Task: estimate the r2SCAN meta-GGA result for A15 SnMo3.
Answer: stiffness coefficient c11 419 GPa, stiffness coefficient c12 136 GPa and stiffness coefficient c44 94.2 GPa

Task: estimate the r2SCAN meta-GGA result for Ti6Co5 (Cmmm).
Answer: stiffness coefficient c44 53.9 GPa, stiffness coefficient c55 61.4 GPa and stiffness coefficient c66 90.2 GPa

Task: estimate the r2SCAN meta-GGA result for Sc8Ru2In (Imm2).
Answer: stiffness coefficient c44 14.3 GPa, stiffness coefficient c55 32.7 GPa and stiffness coefficient c66 38.9 GPa

Q: What does r2SCAN meta-GGA give for Gd211 (BaGd2CuO5) (Pnma, No. 62)?
A: The stiffness coefficient c11 is 230 GPa, the stiffness coefficient c12 is 79.9 GPa, the stiffness coefficient c13 is 88.9 GPa, the stiffness coefficient c22 is 274 GPa, the stiffness coefficient c23 is 69.3 GPa and the stiffness coefficient c33 is 178 GPa.

Task: estimate the r2SCAN+U result for MnAlGeO5 (Pnnm).
Answer: stiffness coefficient c44 64.2 GPa, stiffness coefficient c55 49.8 GPa and stiffness coefficient c66 90.2 GPa

Task: estimate the r2SCAN meta-GGA result for K4Zn2SnGe (Amm2).
Answer: stiffness coefficient c11 27.2 GPa, stiffness coefficient c12 5.4 GPa, stiffness coefficient c13 17.9 GPa, stiffness coefficient c22 36.0 GPa, stiffness coefficient c23 6.5 GPa and stiffness coefficient c33 32.2 GPa

Q: What does r2SCAN+rVV10 give for SrGe3Se4 (Pm, No. 6)?
A: The stiffness coefficient c11 is 54.9 GPa, the stiffness coefficient c12 is 36.2 GPa, the stiffness coefficient c13 is 20.0 GPa, the stiffness coefficient c22 is 81.6 GPa, the stiffness coefficient c23 is 16.6 GPa and the stiffness coefficient c33 is 66.5 GPa.

Task: estimate the r2SCAN meta-GGA result for Nb2RuPdSn2 (I-42d).
Answer: stiffness coefficient c11 240 GPa, stiffness coefficient c12 121 GPa, stiffness coefficient c13 121 GPa, stiffness coefficient c33 244 GPa, stiffness coefficient c44 69.3 GPa and stiffness coefficient c66 67.1 GPa

Q: What does r2SCAN+U give for MoMgLa2O6 (P21/c, No. 14)?
A: The stiffness coefficient c46 is 1.1 GPa.

Task: estimate the r2SCAN meta-GGA result for Y8Rh5C12 (C2/m).
Answer: stiffness coefficient c44 56.6 GPa, stiffness coefficient c55 79.7 GPa, stiffness coefficient c66 52.5 GPa, stiffness coefficient c15 -30.2 GPa, stiffness coefficient c25 8.6 GPa and stiffness coefficient c35 -34.1 GPa

Q: What does r2SCAN+rVV10 give for C9H9NO2 (P-1, No. 2)?
A: The stiffness coefficient c11 is 19.5 GPa, the stiffness coefficient c12 is 14.3 GPa, the stiffness coefficient c13 is 9.0 GPa, the stiffness coefficient c22 is 25.0 GPa, the stiffness coefficient c23 is 7.4 GPa and the stiffness coefficient c33 is 25.3 GPa.

Task: estimate the r2SCAN meta-GGA result for AlCo2Pr2 (Immm, No. 71).
Answer: stiffness coefficient c11 116 GPa, stiffness coefficient c12 53.7 GPa, stiffness coefficient c13 47.6 GPa, stiffness coefficient c22 107 GPa, stiffness coefficient c23 55.7 GPa and stiffness coefficient c33 93.2 GPa

Q: What does r2SCAN+U give for Mn3O5B (Pbam, No. 55)?
A: The stiffness coefficient c11 is 292 GPa, the stiffness coefficient c12 is 139 GPa, the stiffness coefficient c13 is 100 GPa, the stiffness coefficient c22 is 252 GPa, the stiffness coefficient c23 is 110 GPa and the stiffness coefficient c33 is 232 GPa.

Q: What does r2SCAN+rVV10 give for C6H10Cl2N2O (P-1, No. 2)?
A: The stiffness coefficient c11 is 33.5 GPa, the stiffness coefficient c12 is 16.7 GPa, the stiffness coefficient c13 is 21.5 GPa, the stiffness coefficient c22 is 20.9 GPa, the stiffness coefficient c23 is 12.0 GPa and the stiffness coefficient c33 is 29.9 GPa.

Q: What does r2SCAN+rVV10 give for Sr3As2 (Pnma)?
A: The stiffness coefficient c44 is 25.8 GPa, the stiffness coefficient c55 is 26.4 GPa and the stiffness coefficient c66 is 25.7 GPa.

Q: What does r2SCAN meta-GGA give for PtCoMnV (Pmmm, No. 47)?
A: The stiffness coefficient c11 is 224 GPa, the stiffness coefficient c12 is 104 GPa, the stiffness coefficient c13 is 147 GPa, the stiffness coefficient c22 is 233 GPa, the stiffness coefficient c23 is 127 GPa and the stiffness coefficient c33 is 269 GPa.

Task: estimate the r2SCAN meta-GGA result for Ni2PdPt3 (P4/mmm).
Answer: stiffness coefficient c11 377 GPa, stiffness coefficient c12 135 GPa, stiffness coefficient c13 190 GPa, stiffness coefficient c33 290 GPa, stiffness coefficient c44 116 GPa and stiffness coefficient c66 73.6 GPa

Task: estimate the r2SCAN meta-GGA result for rubidium molybdenyl iodate (RbMoO3(IO3)) (Pna21, No. 33).
Answer: stiffness coefficient c11 50.7 GPa, stiffness coefficient c12 18.5 GPa, stiffness coefficient c13 17.4 GPa, stiffness coefficient c22 68.6 GPa, stiffness coefficient c23 21.5 GPa and stiffness coefficient c33 95.3 GPa

Task: estimate the r2SCAN meta-GGA result for MgAg2 (I4/mmm).
Answer: stiffness coefficient c11 82.6 GPa, stiffness coefficient c12 81.7 GPa, stiffness coefficient c13 73.3 GPa, stiffness coefficient c33 102 GPa, stiffness coefficient c44 49.2 GPa and stiffness coefficient c66 61.7 GPa

Task: estimate the r2SCAN+rVV10 result for Zr2HfSe6 (P-3m1, No. 164).
Answer: stiffness coefficient c11 121 GPa, stiffness coefficient c12 24.6 GPa, stiffness coefficient c13 8.9 GPa, stiffness coefficient c33 37.9 GPa, stiffness coefficient c44 11.3 GPa and stiffness coefficient c14 -3.3 GPa

Task: estimate the r2SCAN+rVV10 result for Rb3CuS2 (R-3c).
Answer: stiffness coefficient c11 30.1 GPa, stiffness coefficient c12 16.4 GPa, stiffness coefficient c13 15.2 GPa, stiffness coefficient c33 38.7 GPa, stiffness coefficient c44 5.9 GPa and stiffness coefficient c14 0.2 GPa

Q: What does r2SCAN meta-GGA give for ZnRh2Ni2 (C2/m, No. 12)?
A: The stiffness coefficient c11 is 334 GPa, the stiffness coefficient c12 is 181 GPa, the stiffness coefficient c13 is 126 GPa, the stiffness coefficient c22 is 273 GPa, the stiffness coefficient c23 is 160 GPa and the stiffness coefficient c33 is 320 GPa.

Q: What does r2SCAN meta-GGA give for InCu2Dy2 (P4/mbm, No. 127)?
A: The stiffness coefficient c11 is 118 GPa, the stiffness coefficient c12 is 60.2 GPa, the stiffness coefficient c13 is 63.6 GPa, the stiffness coefficient c33 is 106 GPa, the stiffness coefficient c44 is 44.1 GPa and the stiffness coefficient c66 is 33.6 GPa.

Q: What does r2SCAN meta-GGA give for PrSr2SbO6 (P21/c, No. 14)?
A: The stiffness coefficient c11 is 207 GPa, the stiffness coefficient c12 is 116 GPa, the stiffness coefficient c13 is 78.5 GPa, the stiffness coefficient c22 is 220 GPa, the stiffness coefficient c23 is 73.7 GPa and the stiffness coefficient c33 is 243 GPa.